Simulation summary

ZrAl in Cmcm, Al vacancy; PBEsol + transition-state theory with r²SCAN vibrations (remark: the same calculation in r2SCAN missed its lab check on diffusion in compounds; a lower path may exist); base-10 logarithm of the b-axis defect diffusivity in cm²/s at 300 °C: -40.1
YSi (yttrium monosilicide) in Cmcm, point defect v_Si; r²SCAN + transition-state theory with r²SCAN vibrations (remark: this method missed its lab check on diffusion in compounds; a lower path may exist; uses lower magnetic states in which it wasn't relaxed); base-10 logarithm of the b-axis defect diffusivity in cm²/s at 300 °C: -36.8